DFT results

WAl4 in I4/m was studied in DFT (LDA), where its N(E) within ~0.2 eV of EF equals 0.506 states/eV per atom.
Within DFT-r2SCAN, ZrGeO4 in Cm (remark: doubtful: two programs disagree under PBEsol) is found to have a theoretical E_gap of 3.64 eV.
Within DFT-r2SCAN, MgScPdNi in F-43m is found to have an enthalpy of formation of -0.57 eV/atom.
Within PET-MAD-S 1.6 (machine-learned potential), MgCdSe2 in Amm2 is found to have a volume of 28.6 Å³ per atom.
KTaO3 in Pm-3m (biaxially strained by +1% in the (110) plane, cell otherwise fixed) was studied in DFT-HSE06, where its mean nearest-neighbour distance equals 2.169 Å, its d_min(Ta–first shell) equals 2.004 Å and its first-shell Ta bond distance (max.) equals 2.014 Å.
Within DFT-r2SCAN, SrCuO6I in P-31c is found to have a density ρ of 5.043 g cm⁻³, a mean nearest-neighbour distance of 1.964 Å, a unit-cell edge length a of 5.145 Å and a lattice constant c of 10.75 Å.
Within DFT-PBEsol, HfPdSb in P-62m is found to have a N(E) within ~0.2 eV of EF of 0.748 states/eV per atom.
CuMoO4-III was studied in DFT-HSE06 (remark: not the ground state), where its max. atomic spin moment ms equals 0.769 μ_B.
Within DFT-PBEsol, Co3Ni2GeSi4 in Amm2 is found to have an enthalpy of formation of -0.39 eV/atom.
Nb7Cu in I4/mmm was studied in PET-OMat-S (machine-learned potential) (remark: without LO-TO splitting), where its highest-frequency Γ mode without LO–TO splitting equals 218 cm⁻¹.
Ni3Ag2Cu2 in C2/m (same cell size and shape as Pd3Ag2Cu2) was studied in EAM (force field), where its bulk modulus equals 86 GPa.
Within HSE03, Ba2Ag4InGe3 in P-4m2 is found to have a volume of 24.2 Å³ per atom.
B2 RuGa in Pm-3m (+1.5% biaxial strain in the (001) plane) was studied in TM, where its N(E) within ~0.2 eV of EF equals 0.884 states/eV per atom, its average Fermi velocity equals 4.849 10⁵ m/s, its strain energy equals 5.857 meV per atom and its avg. in-plane stress (+ = tension) equals 4.391 GPa.
Within PET-OMAD-S (machine-learned potential), Ag2Cu4Ir in Imm2 is found to have a lowest ω_opt(Γ) (< 0 if imaginary) of 50.23 cm⁻¹.
Sb2STe2 in P2/m (-1% strain applied along the [010] axis) was studied in r2SCAN+D3(BJ), where its energy at which optical absorption first reaches 10 per micrometre equals 0.931 eV, its R(589 nm) equals 61.22 %, its real part of the complex refractive index at 589 nm equals 5.063, its extinction coefficient at 589 nm equals 3.933, its real part of the complex refractive index at 193 nm equals 1.008 and its extinction coefficient at 193 nm equals 1.603.
Y2Ni4In3 in P-3m1 (on the lattice of Y2Pd4In3) was studied in HSE12, where its N(E) within ~0.2 eV of EF equals 0.350 states/eV per atom.
Ti2InTe4 in P2/m was studied in HISS (remark: doubtful), where its N(E) within ~0.2 eV of EF equals 0.460 states/eV per atom.
CaGa4O7 in C2/c (+1.5% strain applied along the [010] axis) was studied in DD-r2SCANH, where its theoretical minimum direct energy gap equals 5.851 eV.
PbBe3S3Se in Pmm2 was studied in mBEEF, where its enthalpy of formation equals -0.78 eV/atom.
Pb2Zn2S3Se in R3m was studied in MACE-MPA-0+D3(BJ) (machine-learned potential), where its enthalpy of formation equals -0.55 eV/atom.
CaTiP2O8 in C2/m (biaxially strained by +3.6% in the (100) plane, cell otherwise fixed) was studied in SevenNet-l3i5 (machine-learned potential), where its strain energy equals 19.18 meV per atom and its avg. in-plane stress (+ = tension) equals 6.144 GPa.
AuCu2Al in P4/mmm was studied in DFT-PBEsol, where its bulk modulus equals 156 GPa.
Within DFT-HSE06, AgPbSeF in P4/nmm is found to have a theoretical E_gap of 1.97 eV.
Within DFT-r2SCAN, IrSbP in P21/c ((001)-plane biaxial strain: +0.8%) (remark: doubtful) is found to have a hole effective mass (harmonic mean over directions) of 0.307 m_e.